{"formula": "a 6-atom Mn cluster on Si(111), with one CH3 on each top Si atom", "case": "unreacted with the surface", "xc": "HSE06+D3(BJ)//r²SCAN+rVV10", "remark": "the same calculation in r2SCAN+rVV10 missed its lab check; may include a change of the surface itself; another search's cluster is lower in this method; rests on an intact structure that is metastable against reacting with the surface; its magnetic state differs between methods; the flat form isn't level", "relative energy of the upright or heaped isomer with respect to the flat-lying isomer [eV]": -0.84}
{"formula": "supported Ni5 cluster on low-cristobalite SiO2(101) covered with OSiMe3 at 2.4 groups/nm² and OH at 2.4 groups/nm²", "case": "non-reacted adsorption configuration", "xc": "GGA-PBEsol", "remark": "the same calculation in r2SCAN+rVV10 missed its lab check; may include a change of the surface itself; an atom lies within the surface; rests on an intact structure that is metastable against reacting with the surface; the flat form isn't level", "relative energy of the upright or heaped isomer with respect to the flat-lying isomer [eV]": -0.47}